We ran DD-r2SCANH with spin-orbit coupling on monoclinic Cu6KNaS4 in C2/m, No. 12 and found that its DD-r2SCANH minimum direct gap minus fundamental gap is 0.08 eV.
We ran a calculation of effective masses (r2SCAN on HSE06's structure, without spin-orbit coupling) on Zn5BeSe4Br4 in P222 and found that its magnitude of the exchange splitting of the conduction band edge is 0.00 eV, its vertical energy gap from the conduction band edge to the next band up is 0.94 eV, its smallest energy separation to the next band among states near the valence band maximum is 0.00 eV, its lowest hole effective mass in any crystal direction is 0.62 m0, its energy separation between the VBM and the opposite-spin valence band edge is 0.00 eV and its vertical energy spacing from the valence band edge to the next band below is 0.03 eV.
We ran r2SCAN+rVV10 on TaNi2TeSe in Pnma and found that its bulk modulus K is 56 GPa.
We ran DD-RSH-CAM with spin-orbit coupling on chalcopyrite As2SiZn and found that its theoretical Eg^dir − Eg (DD-RSH-CAM) is 0.00 eV.
When spinel GeNi2O4 is calculated with hybrid DFT (HSE06), the theoretical band gap is 3.9 eV.
When cubic LaZn13 in Fm-3c, No. 226 (spin-orbit: if heavy) is calculated with DFT (r2SCAN), the phonon-limited resistivity at room temperature along the most conductive direction (r2SCAN, with any spin-orbit correction) is 18.93 μΩ cm, the resistivity anisotropy ρ_max/ρ_min (r2SCAN, with any spin-orbit correction) is 1.00, the ρph(77 K) from Ziman's resistivity formula is 3.35 μΩ cm, the r2SCAN phonon-limited temperature coefficient of resistivity α at room temperature with any correction for spin-orbit coupling is 0.354 % per K, the r2SCAN Drude scattering time τ of electrons at room temperature, including any SOC correction is 13.6 fs and the Drude plasma frequency from r2SCAN, SOC-corrected where applicable is 4.35 eV.
We ran r2SCANh on rhombohedral HI2K in R-3m, No. 166 and found that its high-frequency dielectric constant is 2.61, its frequency of the softest optical mode at the Brillouin-zone center is 40 1/cm and its ω_max(Γ) with LO–TO splitting is 1280 1/cm.
We ran r2SCAN+rVV10 on tetragonal BaF4Pd in P4/mbm, No. 127 and found that its magnetization M is 0.0 μB/atom.
When tetragonal BC3Sc2Zr in P4/mmm, No. 123 (spin-orbit: if heavy) is calculated with linear response in r2SCAN, the λep (r2SCAN, with any SOC correction) is 0.27.
When hexagonal AlB8V3 in P-6m2, No. 187 is calculated with DFT (r2SCAN), the bulk modulus K is 222 GPa.
We ran HSE06, on the structure from r2SCAN on trirutile O6Ta2V and found that its high-frequency dielectric constant is 5.83.
We ran hybrid DFT (HSE06) on monoclinic CdCs2Hg2SSe3 in C2/m, No. 12 and found that its theoretical band gap is 2.3 eV.
When tetragonal AlGeTc in P4/mmm, No. 123 (temperature: 300) is calculated with Boltzmann equation in r2SCAN (remark: without scattering by electrons; metallic, and in good metals electrons carry most of the heat; the lattice part leaves out scattering by electrons, so may be too high), the average lattice thermal conductivity at room temperature (r2SCAN) is 12.8 W m⁻¹ K⁻¹, the lattice contribution to the thermal conductivity along the least conducting axis at room temperature, calculated by solving the BTE with the r²SCAN functional is 9.41 W m⁻¹ K⁻¹ and the κL,max/κL,min at room temperature (r2SCAN, BTE) is 1.54.
We ran HSE06 with spin-orbit coupling on rhombohedral F3FrPb in R3m, No. 160 and found that its Rashba character of the spin texture around the valence band maximum in HSE06 is 100 %.
We ran r2SCAN0 on K2HfO3 in Pmc21 and found that its high-frequency dielectric constant is 2.53, its frequency of the softest optical mode at the Brillouin-zone center is -14 1/cm and its ω_max(Γ) with LO–TO splitting is 801 1/cm.
We ran phonons at Γ and the response to a field (r2SCAN+rVV10) on Bi2Nb3Te5 in R3m and found that its DC dielectric constant specified in the AMSET settings is 27.7 and its effective polar-mode energy Epo is 19 meV.